DFT results

Task: estimate the HSE06 on r²SCAN+rVV10 geometries result for an isolated slab with 6 metal-atom layers built from bulk Fm-3m HfO2 in the (100) orientation (H2O uptake: 1 per 25 Å² per face) (remark: not checked against measurements).
Answer: energy of the crystal that it was cut from relative to the bulk monoclinic (P21/c) phase 237.2 meV per cation

Task: estimate the r²SCAN with a full core hole result for an O atom (neighbours In at 2.00 Å (which has 4 O), In at 2.08 Å (5 O), In at 2.11 Å (5 O)) in amorphous ternary oxide containing indium and zinc in a mole ratio of 2 to 1 (undefected host, quenched structure no. 7, broadening width 1 eV, energies corrected to reproduce the experimental peak in ZnO) (remark: not checked against measurements; a learned potential made the glass).
Answer: peak cross-section of the O K-edge absorption (the only peak) 1.09 Mb